DFT results

Mo-doped Σ5 (210)[001] symmetric tilt grain boundary of bcc W, solute coverage of one atom per 0.90 nm² by r2SCAN (remark: only its sign was checked against measurements) → free-surface minus interface segregation energy per solute atom (Rice-Wang, negative = embrittling), with the solute at its as-cleaved surface site -0.29 eV, change in work of separation per unit area (solute left in its as-cleaved position) -0.05 J/m2
a shorted capacitor of wurtzite AlN (0001) between Al-ended NiAl(001) electrodes, 8 cation planes thick, CsCl-type NiAl strained to fit the film, abrupt single-domain model by LDA on r2SCAN+rVV10 geometries (remark: not checked against measurements; the electrode is strained by up to 6.0%) → through-thickness electric field in the film (positive along P, negative against it) 4.9 MV/cm
TiN(111) covered by 2/3 ML O + 1/3 ML OH, both on the N sites that continue the bulk lattice, C atom (in a molecule with no bond to the surface; bonded to 3 H and N; one of 3 alike) of intact adsorbed NMe3, surface coverage 1.08 nm⁻² by r2SCAN ΔSCF on r2SCAN+rVV10 geometries (remark: not checked against measurements; an idealized termination; the hole is probably overscreened in this small cell; a charge-transfer final state, so the main line may lie higher) → core-level C 1s binding-energy shift (relative to C bonded to 3 H and N in gaseous NMe3, after adding the adsorbate-free surface's work function) -0.10 eV, final-state (screening) part of the C 1s shift (relative to C bonded to 3 H and N in gaseous NMe3, after adding the adsorbate-free surface's work function) -1.64 eV
the gas-phase dissociative ionization e⁻ + BMe2(OEt) → BMe2 + OEt⁺ (rearranged) + 2 e⁻ by CCSD(T)//ωB97X-D3(BJ) (remark: not checked against measurements) → Eth (thermochemical, 0 K) 12.21 eV
gas-phase reaction MoOCl4 + H2O → MoOCl3(OH) + HCl by transition-state theory on r2SCAN-D4//PBE0-D3(BJ) (remark: not checked against measurements; the barrier from the reactants' complex may be much higher) → log10 k_eff (s⁻¹) per molecule at 100 Pa co-reactant pressure and 200 °C 0.8, log10 k_eff (s⁻¹) per molecule at 100 Pa co-reactant pressure and 300 °C 1.2, log10 k_eff (s⁻¹) per molecule at 100 Pa co-reactant pressure and 400 °C 1.4
gaseous indium triiodide (InI3), In atom (bonded to 3 I), single molecule in vacuum by RPBE ΔSCF on r2SCAN+rVV10 geometries (remark: its lab check passed, but lacked some of these elements; its calibration, in a metal, may not carry over) → In 3d5/2 BE (vs. E_vac, one-point calibration to experiment) 452.16 eV
O-vacancy defect in a-In-Ga-Zn-O of metal composition In:Ga:Zn = 5:1:6 (atomic), S5 (162-atom structural model) by HSE06 + transition-state theory with r2SCAN prefactors (remark: a learned potential made the glass; not checked against measurements) → log₁₀(D / cm² s⁻¹) at 100 °C for EF = E_CBM, including trapping at q = 0 -15.5, log₁₀(D / cm² s⁻¹) at 200 °C for EF = E_CBM, including trapping at q = 0 -12.4, log₁₀(D / cm² s⁻¹) at 300 °C for EF = E_CBM, including trapping at q = 0 -10.5, log₁₀(D / cm² s⁻¹) at 400 °C for EF = E_CBM, including trapping at q = 0 -9.1
In-Ga-Zn oxide (amorphous, 3:1:1 metal atomic ratio), Zn atom (with a share of the trapped electrons; neighbours O at 1.95, 1.99 and 2.11 Å; nearest metal Ga at 2.34 Å; 3.88 Å from the defect) at interstitial H (charge -1; as a hydroxyl; nearest metals Zn at 2.3 Å, Zn at 2.4 Å, Ga at 2.5 Å, Ga at 2.6 Å and In at 2.6 Å) by r2SCAN (remark: such values missed their lab check; a learned potential made the glass; it may ionize in a larger cell; metals trap two of the electrons, and in HSE06 such forms are almost never as stable as charge +1) → C_Q (e²qQ/h) of ⁶⁷Zn 20.8 MHz, EFG asymmetry parameter η 0.75
(101) face of α-cristobalite (SiO2) bearing 4.9 single silanol groups per square nanometre, ordered monolayer of the aminosilane C22H49NSi (O-H* + R-SiMe2(NMe2) → O-SiMe2R* + HNMe2, R = octadecyl), coverage 2.45 molecules nm⁻², 2 per surface cell by rev-vdW-DF2 (remark: this kind of calculation missed its lab check; such changes were mostly too negative) → work function shift ΔΦ on coating (vacuum-level step, excluding band bending) -0.65 eV
gaseous GaCl(OMe), name: chloro(methoxo)gallium by ωB97M-V//ωB97X-D3(BJ) → ΔE_relax (cation, neutral geometry → cation geometry) -1.12 eV, energy change of the anion on relaxation from the neutral geometry -0.68 eV
H-passivated Ge(001)-(2×1), reaction PH3(g) + H* → PH2* + H2(g) (exchange with a surface group; the two bonds swap partners) at a surface Ge atom, 2.56 nm² supercell by HSE06-D3(BJ)//r2SCAN+rVV10 (remark: not checked against measurements) → energy barrier measured from the adsorbed state 2.18 eV, transition-state energy relative to the separated reactants 1.85 eV, reverse activation energy from the adsorbed products 2.29 eV, overall activation energy, largest rise from any state to a later one, with desorption included 2.18 eV
MoO(OH)F2/Mo(110) by rev-vdW-DF2 → net QTAIM charge on the adsorbate -1.67 e, work function change upon adsorption at one adsorbate per 1.12 nm² 0.30 eV, top harmonic vibrational frequency of the adsorbed species 3542 1/cm